Computed values

Crystal	Symmetry	Case	Method	Remark	Result
Fe$_{9}$Pt$_{2}$Pd	P4/mmm, tetragonal	-	EAM (force field)	-	elastic constant C44 85.60 GPa; Poisson's ratio (Hill average) 0.398; longitudinal speed of sound in a polycrystal 4.134 km/s; transverse speed of sound in a polycrystal 1.704 km/s; elastic Debye temperature 249.6 K
FeCoPtNi	Pmmm, orthorhombic	+5.4% shear strain between [001] and [010]	PBEsol	-	theoretical band gap 0.00 eV
TiSn2S3Se3	P3m1	-	SevenNet-0 (machine-learned potential)	doubtful: it includes the strain energy of another functional's geometry	formation energy -0.60 eV per atom
KLiSnN2	P-4m2, no. 115	ε_biax = +1% in the (100) plane	r2SCAN	-	hole mass (harmonic mean over directions) 1.772 m_e; energy relative to the unstrained cell 1.034 meV/atom; mean in-plane stress, positive in tension 1.242 GPa
NiO (nickel(II) oxide)	-	free-standing 2D crystal	rSCAN	-	magnetic moment 0.61 μB per atom
V$_{2}$Al$_{5}$	P4/mbm, tetragonal	-1% uniaxial strain along [100]	MACE-MPA-0 (machine-learned potential)	-	energy relative to the unstrained cell 1.042 meV/atom; uniaxial stress, positive in tension -2.127 GPa
Ag$_{3}$Co$_{3}$Sn$_{2}$	R-3m, rhombohedral	-	PBEsol	-	theoretical band gap 0.00 eV
Ba3Si2	P43212	-	PBEsol	-	formation energy -0.41 eV per atom